a free-standing (001) film of 4 cation layers cut from polar orthorhombic (Pca21) Hf0.5Zr0.5O2, polar axis c, Hf and Zr in alternate planes, bare, faces named by its polarization as cut / r2SCAN+rVV10 (remark: not checked against measurements; the film left that phase as it relaxed, and what it became depends on the search) / mean QTAIM charge of the cations in cation plane 1 from the surface at the positive end of the polarization 2.60 e / mean QTAIM charge of the cations in cation plane 2 from the surface at the positive end of the polarization 2.66 e / mean QTAIM charge of the cations in cation plane 3 from the surface at the positive end of the polarization 2.66 e / mean QTAIM charge of the cations in cation plane 4 from the surface at the positive end of the polarization 2.60 e
freestanding ZrO2 membrane with (010) faces and 6 cation layers, derived from the polar oIII polymorph (Pca2_1), polar along c, each face carrying 1 HF per 27 Å² surface cell / r2SCAN+rVV10 (remark: not checked against measurements) / average cation Bader charge in cation layer 1 from the surface (averaged over both surfaces) 2.66 e / average cation Bader charge in cation layer 2 from the surface (averaged over both surfaces) 2.67 e / average cation Bader charge in cation layer 3 from the surface (averaged over both surfaces) 2.68 e
a free-standing (011) film of 12 cation layers cut from non-polar orthorhombic (Pbcn) HfO2, indexed on a 4.9 × 5.7 × 5.2 Å cell, bare / r2SCAN+rVV10 (remark: not checked against measurements) / average cation Bader charge in cation layer 1 from the surface (averaged over both surfaces) 2.56 e / average cation Bader charge in cation layer 2 from the surface (averaged over both surfaces) 2.63 e / average cation Bader charge in cation layer 3 from the surface (averaged over both surfaces) 2.66 e / average cation Bader charge in cation layer 4 from the surface (averaged over both surfaces) 2.66 e / average cation Bader charge in cation layer 5 from the surface (averaged over both surfaces) 2.66 e / average cation Bader charge in cation layer 6 from the surface (averaged over both surfaces) 2.67 e
unsupported (110) slab of rutile GeO2 (space group P42/mnm) containing 4 cation layers, both in-plane lattice parameters strained by -2%, bare faces / r2SCAN+rVV10 (remark: not checked against measurements) / average cation Bader charge in cation layer 1 from the surface (averaged over both surfaces) 2.54 e / average cation Bader charge in cation layer 2 from the surface (averaged over both surfaces) 2.61 e
free-standing wz-ZnO(10-10) (bulk space group P6_3mc, thickness of 8 cation layers), clean slab / r2SCAN+rVV10 (remark: not checked against measurements) / average cation Bader charge in cation layer 1 from the surface (averaged over both surfaces) 1.24 e / average cation Bader charge in cation layer 2 from the surface (averaged over both surfaces) 1.26 e / average cation Bader charge in cation layer 3 from the surface (averaged over both surfaces) 1.27 e / average cation Bader charge in cation layer 4 from the surface (averaged over both surfaces) 1.27 e
8-cation-layer unsupported (001) slab of anatase TiO2 (space group I41/amd), clean slab / r2SCAN+rVV10 (remark: not checked against measurements) / average cation Bader charge in cation layer 1 from the surface (averaged over both surfaces) 2.28 e / average cation Bader charge in cation layer 2 from the surface (averaged over both surfaces) 2.36 e / average cation Bader charge in cation layer 3 from the surface (averaged over both surfaces) 2.36 e / average cation Bader charge in cation layer 4 from the surface (averaged over both surfaces) 2.36 e
free-standing rs-MgO(110) (bulk space group Fm-3m, thickness of 10 cation layers), (2×2) surface cell of 50 Å², 5 H2O adsorbed per side / r2SCAN+rVV10 (remark: not checked against measurements) / average cation Bader charge in cation layer 1 from the surface (averaged over both surfaces) 1.68 e / average cation Bader charge in cation layer 2 from the surface (averaged over both surfaces) 1.67 e / average cation Bader charge in cation layer 3 from the surface (averaged over both surfaces) 1.67 e / average cation Bader charge in cation layer 4 from the surface (averaged over both surfaces) 1.67 e / average cation Bader charge in cation layer 5 from the surface (averaged over both surfaces) 1.67 e